{"compound": "otherwise H-passivated Si(001)-2×1 surface", "system": "reaction Si4H10(g) → Si2H5* + Si2H5* (dissociative adsorption) at the two atoms of one dimer (bare Si and bare Si), 2.36 nm² cell", "method": "rev-vdW-DF2//r²SCAN+rVV10", "remark": "not checked against measurements", "pre-reaction adsorption energy, negative when bound [eV]": -0.75, "E_rxn (product vs. separated reactants) [eV]": -2.66}
{"compound": "a-SiO₂ surface with OH coverage of 4.1 nm⁻²", "system": "etch step (*O)2SiF2 + CH2F2(g) → (*O)SiF3 + *OCH2F (CH2F2 breaking the Si-O back bond; once the site has reacted with 1 HF), at the Si that starts bonded to F at 1.57, F at 1.58, O at 1.60 and O at 1.61 Å, whose 1.61 Å bond breaks, 1.45 nm² cell", "method": "RPBE//r²SCAN+rVV10", "remark": "not checked against measurements; one patch of a glass that a learned potential made; one site of one small amorphous model; the surface is metastable, as it has a lower form", "initial-state adsorption energy E_ad (negative for binding) [eV]": -0.06, "energy of reaction (infinitely separated reactants to product) [eV]": -0.04, "energy of reaction from isolated reactants to product at the most favorable site sampled [eV]": -0.12}
{"compound": "bare Ge(100), with buckled dimers (p(2×2))", "system": "etch step CH3F(g) → CH3 (on 1 Ge) + F (on 1 Ge) (CH3F breaking its C-F bond), 1.28 nm² cell", "method": "HSE06-D3(BJ)//r²SCAN+rVV10", "remark": "not checked against measurements", "binding energy of the reactant on the surface before reaction (negative if bound) [eV]": -0.35, "product energy with respect to the separated reactants [eV]": -2.14}
{"compound": "H-covered 4H-SiC(0001) surface with steps one bilayer high", "system": "reaction CH3(g) + H* → CH4(g) (abstraction by a radical) at a surface C atom at a step's edge, 2.62 nm² cell", "method": "rev-vdW-DF2//r²SCAN+rVV10", "remark": "not checked against measurements", "pre-reaction adsorption energy, negative when bound [eV]": -0.17, "reaction energy from separated reactants to separated products [eV]": -0.36, "E(adsorbed products) − E(separated reactants), before desorption [eV]": -0.50, "energy cost of desorbing the gaseous product from the surface [eV]": 0.15}
{"compound": "Si(110) surface with all other surface sites capped by H", "system": "reaction BH3(g) → BH2* + H* (dissociative adsorption; BH2 goes to the Ge atom and H to the Si atom) at two bonded surface atoms (bare Si and bare Ge), 1.25 nm² cell", "method": "HSE06-D3(BJ)//r²SCAN+rVV10 with a ωB97M-V cluster correction", "remark": "not checked against measurements", "pre-reaction adsorption energy, negative when bound [eV]": -1.45, "E_rxn (product vs. separated reactants) [eV]": -1.86}
{"compound": "fluorinated β-Ga₂O₃(010) with 11.6 F/nm²", "system": "ligand transfer F* + Al(C2H5)3 → C2H5* + AlF(C2H5)2, which hands C2H5 to a top Ga atom (originally bonded to 3 F and 2 O), 1.37 nm² cell", "method": "rev-vdW-DF2//r²SCAN+rVV10", "remark": "not checked against measurements; a ligand has nearly transferred in the adsorbed state; the surface is metastable, as it has a lower form", "binding energy of the reactant on the surface before reaction (negative if bound) [eV]": -2.43}
{"compound": "F-covered amorphous HfO₂ (6.7 F atoms/nm²)", "system": "etch step HCl(g) → Cl (on 1 Hf) + H (on 1 O) (HCl splitting its H-Cl bond, starting over Hf and O), 1.19 nm² cell", "method": "RPBE//r²SCAN+rVV10", "remark": "not checked against measurements; one patch of a glass that a learned potential made; the surface is metastable, as it has a lower form", "binding energy of the reactant on the surface before reaction (negative if bound) [eV]": 0.01, "product energy with respect to the separated reactants [eV]": -0.42}
{"compound": "β-Si3N4(0001) with 6.0 NH2 and 6.0 NH per nm²", "system": "reaction N-H* + SiH2Cl2 → N-SiHCl2* + H2 (first ligand exchange), 1.50 nm² cell", "method": "r²SCAN+rVV10", "remark": "not checked against measurements", "reactant E_ad (negative for exothermic adsorption) [eV]": -0.58}